First-principles data

## reaction of SiF3-N(SiH3)2 (cluster model of silicon nitride) with H2O2 in water that cleaves the Si-N bond of the cluster while leaving the O-O bond of H2O2 intact, associative pathway, 3 additional explicit waters, etchant concentration 1 mol/L
ωB97M-V/SMD//B3LYP-D4 results
remark: this method missed its lab check
Gibbs energy of the reactant complex relative to the separated reactants (25 °C): 28.7 kJ/mol
Gibbs energy of the first transition state relative to the separated reactants (Si-O forms, 25 °C): 41.6 kJ/mol
Gibbs energy of the first intermediate relative to the separated reactants (adduct, 25 °C): 18.6 kJ/mol
Gibbs energy of the second transition state relative to the separated reactants (H transfer, 25 °C): 49.9 kJ/mol
Gibbs energy of the second intermediate relative to the separated reactants (adduct, 25 °C): 16.5 kJ/mol
Gibbs energy of the third transition state relative to the separated reactants (H transfer, 25 °C): 40.7 kJ/mol

## one Re atom on free-standing monolayer 1H-NbS2 with two S vacancies, one in each face and as close as they can be
r2SCAN+rVV10 on rev-vdW-DF2 geometries results
remark: not checked against measurements; noisy, as this method makes the sheet falsely magnetic
barrier to pass through the sheet from where it lands: 2.31 eV

## surface reaction SiH3N(C(CH3)(NCH(CH3)2))(CH(CH3)2)(ads) → SiH2N(C(CH3)(NCH(CH3)2))(CH(CH3)2)(ads) + H(ads) on CoSi2(110) with Co/Si termination
rev-vdW-DF2 results
remark: this method missed its lab check; it probably has a faster way to split
energy of the transition state relative to the gas-phase reactant: -0.19 eV

## α-alumina (space group R-3c, rhombohedral), Mo on the Al site, spin-polarized, total moment 3 μB at charge state 0 and 2 μB at charge state -1
r2SCAN results
remark: such values missed their lab check
emission width at 0 K (hole capture at charge -1): 0.73 eV

## alpha-cristobalite SiO2 (101) surface, single silanol coverage 4.9 /nm², reaction O-H* + SiMe3Cl + NH3 → O-SiMe3* + NH3·HCl (first ligand exchange), A = 1.63 nm² per surface cell
r2SCAN+rVV10 results
remark: this method missed its lab check on barriers; a higher saddle may lie on the way; the saddle covers only a later part of the step; the saddle covers only part of the step
reverse barrier (from the adsorbed products): 1.25 eV

## w-aluminum nitride, Mg on the Al site neighboring Y on the Al site, charge 0, spin 1/2, about Cs symmetry, nucleus: N with 3 Al at 1.84 to 1.86 Å and 1 Mg at 1.98 Å, 3.09 Å from the atom with the most spin, mean of 2 alike
HSE06 results
principal ¹⁴N hyperfine value (smallest in size): -0.44 MHz
principal ¹⁴N hyperfine value (middle in size): -0.46 MHz
principal ¹⁴N hyperfine value (largest in size): 4.61 MHz
core-polarization part of the isotropic ¹⁴N hyperfine coupling: -1.55 MHz

## cubic copper (Cu) (space group Fm-3m, cubic), antimony as a solute on the (111) face, non-reconstructed (557) slab, (100)-type close-packed steps, terraces 12.4 Å across, Sb_ad in a terrace fcc site, line density 1/(7.6 Å) parallel to the step
PBEsol results
remark: converged only to about 0.04 eV
change in the work function from the clean surface's: -0.03 eV

## Ru (space group P63/mmc), ordered alloy with In on 1 of 16 Ru sites, neutral Ru15In cell of symmetry P-6m2, in tension along [0001], other stresses relaxed
r2SCAN results
remark: run without spin, though a magnetic state lies lower at the highest stress
distance between the Ru-Ru neighbours that the load stretches most (at 0% tensile strain): 2.658 Å
distance between the Ru-Ru neighbours that the load stretches most (at 1% tensile strain): 2.673 Å
distance between the Ru-Ru neighbours that the load stretches most (at 2.5% tensile strain): 2.699 Å
distance between the Ru-Ru neighbours that the load stretches most (at 5% tensile strain): 2.746 Å
distance between the Ru-Ru neighbours that the load stretches most (at 7.5% tensile strain): 2.817 Å
distance between the Ru-Ru neighbours that the load stretches most (at 10% tensile strain): 2.931 Å

## wurtzite ZnO with Hf on 4.17% of the cation sites and compensating vacancies on 4.17% of the cation sites, stress-free, one quasi-random Zn44Hf2O48 cell, uniform polarization reversal through the layered hexagonal structure
r2SCAN+rVV10 results
volume per cation site (at the transition state): 22.65 Å³
c/a ratio (at the transition state): 1.311
calculated band gap (at the transition state): 1.33 eV

## amorphous InZnO_x (In/Zn = 5/1), O atom (bonded to 2 In and 2 Zn at 1.97 to 2.18 Å), pristine structure from quench run 5
LAK on r2SCAN geometries results
remark: such values missed their lab check; a learned potential made the glass; the sign means little, as η is near 1
quadrupole coupling C_Q of ¹⁷O: -1.38 MHz

## Co_Al substitutional defect at the Σ3 (112)/[1-10] symmetric tilt GB in L1₂ Al3Sc, areal solute density 1.22 atoms/nm²
LDA results
remark: the functionals differ on the solute's moment
magnetic moment of the Co solute: 0.00 μB

## aqueous reaction of H2O2 with Ge(OH)F2-GeH3 (a model cluster for germanium) that oxidizes the Ge–Ge bond, multistep oxidation in 1 M etchant with 3 extra explicit solvent waters
ωB97M-V/C-PCM//B3LYP-D4 results
remark: this method missed its lab check; the change with temperature is unreliable; B3LYP-D4 and ωB97M-V disagree, so the saddle may be misplaced; a lower path may exist; ωB97M-V's barriers for Ge and SiGe are far above those from measured etch rates
log10 of the Eyring rate per bond in s⁻¹ (80 °C, 1 mol/L of etchant): -4.3

## amorphous In-Zn oxide (In:Zn = 2:1), Zn atom (bonded to 4 O; 3.23 Å from the defect) at an O vacancy holding one H (charge +1; as H on metal; the missing O was bonded to 3 In and 1 Zn; nearest metals In at 2.1 Å, Zn at 2.4 Å, In at 2.6 Å, In at 2.7 Å and In at 3.0 Å)
LAK on r2SCAN geometries results
remark: such values missed their lab check; a learned potential made the glass; includes a lasting rearrangement of the glass
quadrupole coupling C_Q of ⁶⁷Zn: 17.9 MHz

## α-AlF3(01-12) at its fivefold site, reaction Al* + F* + Hdmae(g) → Al(dmae)* + HF(g) (dmae = 2-dimethylaminoethoxide) at a top Al atom (originally bonded to 5 F), 1.92 nm² cell
r2SCAN+rVV10 results
remark: not checked against measurements
reaction energy of the ligand's uptake: -0.99 eV

## cubic trimolybdenum silicide (Mo3Si) (space group Pm-3n, cubic), vacancy-mediated migration of Rh, occupying the Mo lattice site, associated with a missing Mo atom
r2SCAN results
remark: not checked against measurements; an upper bound; activation energies built on it missed their lab check
migration barrier (along [010]): 2.99 eV
upper bound on the migration barrier (in all three dimensions): 3.12 eV
top of the highest hop in which the guest moves (above the lowest guest-vacancy pair): 2.01 eV

## β-Si3N4(0001) covered with NH2 (6.0 nm⁻²) and NH (6.0 nm⁻²), band of the symmetric N-H stretch of weakly hydrogen-bonded NH2 bonded to Si (5 modes per cell) at the reacting site before the step N-MoF5* + NH3 → N-MoF4(NH2)* + HF (earlier: MoF6 binds at N-H and loses F as HF; one surface proton had also moved), in-plane cell area of 1.5 nm²
r2SCAN+rVV10 results
remark: not checked against measurements
infrared intensity (per cell, field normal to the surface): 32 km/mol